First-principles data

SiC (space group F-43m), F on C's site at the Si core of the 90° Shockley partial, Burgers vector 1/6⟨112⟩, line along ⟨110⟩, glide plane (111), core structure: glide set, with the double-period reconstruction, one defect per 12.3 Å of line / r2SCAN (remark: not checked against measurements; an electronic state is unsure) / core-site defect level (+1/0) above bulk E_v 1.64 eV / charge transition level ε(+3/+2) in the bulk, relative to the VBM 0.66 eV / charge transition level ε(+2/+1) in the bulk, relative to the VBM 0.87 eV